MS0 gives BiSc₄Ag₂AsSe₄ (C222) a ΔH_mix relative to AgSc₂AsSe₂ (I-4m2) and AgSc₂BiSe₂ (I-4m2) of 1.483 meV atom⁻¹.